First-principles data

According to r2SCAN (VASP, free layers: 3, k points: 16, layers: 6), O on Ag(111) under +3% strain has an adsorption energy E<sub>ads</sub> of O at 1/4 monolayer of -0.61 eV and a work function at 1/4 ML relative to the clean surface of 1.09 eV.